Computed values

formula & symmetry & system & functional & remark & result & measured \\
\hline
TaRhCu & I4mm, #107 & - & r²SCAN & - & net magnetization 0.00 μB per atom & - \\
Li8AgBi3 & P63/mcm & - & r²SCAN+rVV10 & - & net magnetization 0.00 μB per atom & - \\
SrReO₃ & Cmc2₁, #36 & - & HSE & - & calculated electronic band gap 2.36 eV & - \\
W₂MnB₂ & P4/mbm, #127 & (221) face & r²SCAN & - & surface energy per unit area 3.41 J m⁻² & - \\
L10 CrPt & P4/mmm, #123 & (100) face & r²SCAN & - & surface energy per unit area 2.55 J m⁻² & - \\
TiHS & P6̄m2, #187 & - & r²SCAN & - & shear modulus 85 GPa; Young's modulus E 213 GPa & - \\
YAl₃Se₆ & P2/m, #10 & - & r²SCAN+rVV10 & - & E_f -1.24 eV atom⁻¹ & - \\
Sr2RuO5 & P4/nmm & - & r²SCAN & - & E_f -2.05 eV atom⁻¹ & - \\
TaWMn3Ge & P63mc & - & r²SCAN & - & shear modulus 125 GPa; Young's modulus E 313 GPa & - \\
Sr₂SnGe & Amm2, #38 & - & r²SCAN+rVV10 & - & energy released on N₂ uptake 1.93 eV per molecule & - \\
MgZnSnSb₂Te & P3m1, #156 & (011̄3) face & r²SCAN+rVV10 & - & surface energy per unit area 0.55 J m⁻² & - \\
Cr5Sn & P-3m1 & - & GGA-PBEsol & - & net magnetization 0.33 μB per atom & - \\
AcInSe2 & I41/amd & - & optB86b-vdW & - & D_calc 6.41 g cm⁻³; decomposition energy (negative if stable) 105 meV atom⁻¹ & - \\
TiTa₂AgZnSn₂Ge & P4mm, #99 & - & r²SCAN & - & calculated electronic band gap 0.00 eV & - \\
Cu2Si2O7 & R3 & - & r²SCAN+U & - & calculated lowest direct bandgap 1.15 eV & - \\
CaTiRhAgBi₃ & P3m1, #156 & - & r²SCAN & - & atomic volume 25.0 Å³/atom & - \\
Mn₃Co₂Al₃ & P4/mmm, #123 & - & r²SCAN & - & atomic volume 12.5 Å³/atom & - \\
ScCr₃As₃ & P6₃/mmc, #194 & - & r²SCAN+rVV10 & - & E_f -0.47 eV atom⁻¹ & - \\
NbV₃Cr₄Al₄ & P4mm, #99 & - & r²SCAN & - & net magnetization 0.00 μB per atom & - \\
TiNb₄Te₈ & P6₃/mmc, #194 & - & GGA-PBEsol & the magnetic order is undecided & net magnetization 0.01 μB per atom & - \\
SrCo2GeO6 & C2/c & - & r²SCAN+U & - & net magnetization 0.00 μB per atom & - \\
rhombohedral Sb₂Se₃ & - & - & r²SCAN+rVV10 & - & calculated lowest direct bandgap 0.15 eV & Sb2Se3 (phase not stated): smallest direct gap 1.17 eV (polycrystal, stoichiometric) \\
Nb₂VO₅ & Cmcm, #63 & - & r²SCAN+U & - & E_f -2.48 eV atom⁻¹ & - \\
Y₃O₃TeCl & R3m, #160 & - & r²SCAN & - & D_calc 5.11 g cm⁻³; decomposition energy (negative if stable) 57 meV atom⁻¹; cohesive energy 6.32 eV atom⁻¹ & - \\